* hydroxylated β-Ga2O3(010), with 5.8 terminal OH and 5.8 bridging OH per nm², reaction O-H* + Ga(NMe2)3 → O-Ga(NMe2)2* + HNMe2 (first ligand exchange), 1.37 nm² cell: r2SCAN+rVV10 (remark: the saddle covers only a later part of the step) Bader charge of the reacting H atom at the transition state 0.43 e, Bader charge of the reacting Ga atom at the transition state 1.81 e, Bader charge of the reacting N atom at the transition state -1.12 e
* bare monoclinic ZrO2(-111), etch step *OH + *OH → *O + H2O(g) (H2O forming from OH and a neighbouring OH; once the site has reacted with 2 HF), 1.33 nm² cell: r2SCAN+rVV10 Bader charge of the reacting H atom at the transition state 0.63 e
* bare amorphous Al2O3, etch step *OH + *OH → *O + H2O(g) (H2O forming from OH and a neighbouring OH; once the site has reacted with 2 HCl), at a site with one O that starts bonded to H at 0.97, Al at 1.85, Al at 1.88 and Al at 2.40 Å, whose 0.97 Å bond breaks, 1.11 nm² cell: r2SCAN+rVV10 (remark: one patch of a glass that a learned potential made; charges from the smooth valence density) Bader charge of the reacting H atom at the transition state 0.70 e